tetragonal VWB2(001) slab (space group I41md)
functional: DFT-r2SCAN
surface energy: 3.34 J/m²

orthorhombic VPdAu(001) slab (space group Imm2)
functional: DFT (LDA)
surface energy: 2.39 J/m²

cubic Na7VO6(110) slab (space group P213)
functional: DFT-r2SCAN
surface energy: 0.52 J/m²

monoclinic Ni4RuTa3Te4(001) slab (space group P2/m), no spin
functional: r²SCAN+rVV10
surface energy: 0.20 J/m²

rhombohedral Ti3Mn2C(10-11) slab (space group R32)
functional: DFT-r2SCAN
surface energy: 2.14 J/m²

ScNiSi2 (space group Cmcm), (110) surface, no spin
functional: DFT-r2SCAN
surface energy: 1.55 J/m²

monoclinic Zn3Fe2SiS8(100) slab (space group P21)
functional: DFT-r2SCAN
surface energy: 0.29 J/m²

orthorhombic Ca2BiO4(011) slab (space group Pbam)
functional: DFT-r2SCAN
surface energy: 0.67 J/m²